Calculated properties

## amorphous phase of In-Ga-Zn-O with 1:2:1 cation stoichiometry, O atom (bonded to 1 In, 1 Ga and 2 Zn; 2.99 Å from the defect) at an O vacancy holding one H (charge +1; as H on metal; the missing O was bonded to 1 In and 2 Ga; nearest metals Ga at 1.6 Å, Ga at 2.8 Å, In at 2.8 Å, In at 2.9 Å and Zn at 3.2 Å)
r2SCAN results
remark: such values missed their lab check; a learned potential made the glass
quadrupole coupling C_Q of ¹⁷O: -2.07 MHz
field-gradient asymmetry η: 0.88